Computed values

Crystal  Symmetry  Functional  Result
tetragonal K3Mn2Cl2F5  I4/mmm, tetragonal  r2SCAN+U  in-plane (ab) hole effective mass 18 m0; effective hole mass along the crystallographic c axis 8.8 m0
monoclinic RbKAsH  Cm, monoclinic  r2SCAN+rVV10  mh* along b 1.8 m0; mh* (4° from a) 4.7 m0; hole effective mass at 4° from the normal to the ab plane 9.1 m0
monoclinic C8H12CdN8O4  P21/c, monoclinic  r2SCAN+rVV10  m*h,a 1.6 m0
triclinic Co2P3O10  P-1, triclinic  r2SCAN+U  hole mass 18° off [101] 18 m0